Simulation summary

DFT-r2SCAN gives the (10-11) face of Ag15Cd4O20 (space group R3, no. 146) a specific surface energy of 0.83 J m⁻². DFT-r2SCAN predicts that the (210) face of SC16 AsGa has a specific surface energy of 0.66 J m⁻². Experiment gives AsGa (zinc-blende, F-43m) a surface energy of 0.86 J/m² ((110) face).